Simulation summary

## Rb2MoO4 (space group Fd-3m)
PBEsol results
formation enthalpy: -2.11 eV atom⁻¹
experiment: Rb2MoO4 (C2/m): formation enthalpy -1493.7 kJ/mol, or -2.2116 eV/atom

## NaLiBa2Bi2 (space group P-62m)
r2SCAN results
remark: doubtful: it includes the strain energy of another functional's geometry
formation enthalpy: -0.97 eV atom⁻¹

## Au1 Ga3 La1 (space group I-4m2)
LDA results
formation enthalpy: -0.68 eV atom⁻¹

## tin monoxide, sheet
PBE results
formation enthalpy: -1.23 eV atom⁻¹

## Ca2RuPbO6 (space group P4/mmm)
PBEsol results
formation enthalpy: -1.61 eV atom⁻¹

## ordered K$_{1.5}$Li$_{0.5}$O (space group Pn-3m)
MACE-MPA-0 (machine-learned potential) results
formation enthalpy: -1.07 eV atom⁻¹

## MnTl3Al2 (space group P321)
PBE results
formation enthalpy: 0.41 eV atom⁻¹

## Ge2 Pb1 Sn1 (space group Pmm2)
MACE-MPA-0 (machine-learned potential) results
formation enthalpy: 0.24 eV atom⁻¹

## Cd1 Ge2 I6 (space group P-3m1)
PBE results
remark: doubtful: it includes the strain energy of another functional's geometry
formation enthalpy: -0.56 eV atom⁻¹

## alpha-PbO2-type GeO2 (space group Pbcn)
revPBE+D3 results
formation enthalpy: -1.45 eV atom⁻¹
experiment: GeO2 (phase not stated): formation enthalpy -128.6 kcal/mol (298 K)

## ordered MgS$_{0.25}$Se$_{0.75}$ (space group P3m1)
r2SCAN results
formation enthalpy: -1.51 eV atom⁻¹

## Br2 Cu2 Se1 (space group Pmmm)
rev-vdW-DF2 results
formation enthalpy: -0.26 eV atom⁻¹

## PbCdSe2 (space group P4/mmm)
rVV10 results
formation enthalpy: -0.48 eV atom⁻¹

## Nb1 S4 W1, sheet
PBEsol results
formation enthalpy: -1.01 eV atom⁻¹

## Mn1 O3 Pb1 (space group R3c)
PBEsol results
remark: not the ground state
formation enthalpy: -1.48 eV atom⁻¹

## Al2 As2 In2 P1 Sb1 (space group C2)
PBEsol+D3(BJ) results
remark: doubtful: it includes the strain energy of another functional's geometry
formation enthalpy: -0.18 eV atom⁻¹

## Nb1 O8 Rb3 (space group I-42m)
r2SCAN results
remark: doubtful: it includes the strain energy of another functional's geometry
formation enthalpy: -1.57 eV atom⁻¹

## Al4 S2 Se1 Te1 (space group P3m1)
PBE+D3(BJ) results
formation enthalpy: -0.64 eV atom⁻¹

## ordered In$_{0.75}$Al$_{0.25}$Se (space group I-42m)
LDA results
formation enthalpy: -0.54 eV atom⁻¹

## Mo4Se5Te3 (space group Pm)
SevenNet-0+D3(BJ) (machine-learned potential) results
formation enthalpy: -0.58 eV atom⁻¹

## C5 Ti2 V2 W1 (space group R3m)
PW91 results
remark: doubtful: it includes the strain energy of another functional's geometry
formation enthalpy: -0.57 eV atom⁻¹

## Al3 Ir1 Ni1 Rh1 (space group P4mm)
PET-OMat-S (machine-learned potential) results
formation enthalpy: -0.89 eV atom⁻¹

## ordered Ta$_{0.5}$Nb$_{0.5}$C (space group P-6m2)
PET-OMat-S (machine-learned potential) results
formation enthalpy: -0.51 eV atom⁻¹

## F4 Mn1 Na2 O1 (space group Cmc2$_1$)
PBE+U results
formation enthalpy: -2.59 eV atom⁻¹

## CuPt-ordered InAs$_{0.5}$Sb$_{0.5}$
PBE+D3 results
formation enthalpy: -0.17 eV atom⁻¹

## WMo2N3 (space group Cmc21)
PET-OMAD-S (machine-learned potential) results
formation enthalpy: -0.55 eV atom⁻¹

## ordered Hf$_{0.5}$Zr$_{0.5}$Si$_2$ (space group P2/c)
PBEsol results
formation enthalpy: -0.64 eV atom⁻¹

## B1 In3 Sb4 (space group Pm)
PET-OMat-S (machine-learned potential) results
formation enthalpy: 0.16 eV atom⁻¹

## ordered HfSi$_{0.5}$Ge$_{0.5}$ (space group Pmmm)
PBE results
formation enthalpy: -0.45 eV atom⁻¹

## Au1 Cu1 Li1 (space group Imma)
PET-MAD-S 1.6 (machine-learned potential) results
formation enthalpy: -0.26 eV atom⁻¹

## Ca1 Mg3 (space group Fm-3m)
PBE results
remark: doubtful: it includes the strain energy of another functional's geometry
formation enthalpy: -0.05 eV atom⁻¹

## Ga1 Li2 Sr1 (space group R-3m)
PBE results
formation enthalpy: -0.24 eV atom⁻¹